DFT results

a-InGaZnO₄ (cooling rate 3 K/ps), O atom (bonded to 2 Ga and 2 Zn; 3.01 Å from the defect) at interstitial H (charge +1; as a hydroxyl; nearest metals Zn at 2.4 Å, Zn at 2.5 Å, In at 2.7 Å, Ga at 2.7 Å and Zn at 2.8 Å) by DFT-r2SCAN (remark: such values missed their lab check; a learned potential made the glass; includes a lasting rearrangement of the glass) → C_Q(¹⁷O) -2.88 MHz, EFG asymmetry parameter η 0.26